MACE-MPA-0 (machine-learned potential) run on Ni5Au in #123 finished: C44 = 97.64 GPa, Voigt-Reuss-Hill Poisson ratio ν_VRH = 0.338, vL (polycrystal) = 5.035 km s⁻¹, shear sound speed (polycrystalline) = 2.491 km s⁻¹, Debye temperature (elastic) = 361.1 K
r2SCAN meta-GGA run on WRu in Pmma finished: DOS near EF (about ±0.2 eV) = 1.004 states/eV per atom, Fermi-surface average of vF = 3.880 10⁵ m/s
r2SCAN meta-GGA run on In3AlP2Sb2 in #25, constrained to the In3AlAs2Sb2 lattice (remark: without LO-TO splitting) finished: highest optical phonon frequency at Γ = 341 1/cm
DFT (PBEsol) run on Nb2IrZn in #123 finished: electron-phonon resistivity at 300 K = 27.6 uOhm cm
HSE06 hybrid DFT run on BaSe2Te in #9 (remark: doubtful: it relaxed to a cell whose proportions differ from the given one's by over 8%) finished: shear sound speed (polycrystalline) = 1.321 km s⁻¹, Debye temperature (elastic) = 130.3 K
PET-OMAD-S (machine-learned potential) run on BaCaBeN2 in #63 finished: volume per atom = 17.3 Å3/atom
HSE06+D3(BJ) run on 2H-NbS2 in #194, uniaxial strain ε = +2% along [11-20] finished: volume per atom = 17.9 Å3/atom
GFN1-xTB (tight binding) run on Si7C in Cm (remark: without LO-TO splitting) finished: highest optical phonon frequency at Γ = 504 1/cm